First-principles data

MACE-MPA-0 (machine-learned potential) predicts that neutral antisite Lu on the Sr sublattice (site 1 of 3) in Sr3Lu4O9 (R3, No. 146) (32-atom cell, from the pure elements) has a formation energy E_f of -1.4 eV. DFT (LDA) predicts that Ta substituting for Mo (next to 6 S) in Mo3ReS6Se2 (Imm2, No. 44) (1 in 6) (remark: doubtful: it includes the strain energy of another functional's geometry) has a substitution energy of -1.9 eV.